{"compound": "a-InGaZnO₄", "system": "O atom (bonded to 1 In, 1 Ga and 1 Zn; 2.91 Å from the defect) at an O vacancy holding two H (charge 0; as two H on metals; the missing O was bonded to 1 Ga and 2 Zn; nearest metals Zn at 1.5 Å, Zn at 2.7 Å, Zn at 2.8 Å, Zn at 3.5 Å and Ga at 3.5 Å)", "method": "HSE06 on r²SCAN geometries", "remark": "such values missed their lab check; a learned potential made the glass; the structure isn't a minimum in HSE06; includes a lasting rearrangement of the glass", "quadrupole coupling C_Q of ¹⁷O [MHz]": 5.40}